DFT results

CaAgMgSi2 in I-4m2 (constrained to the CaAgZnSi2 lattice) was studied in HISS, where its near-Fermi-level density of states (DOS, window half-width ≈ 0.2 eV) equals 0.148 states/eV per atom.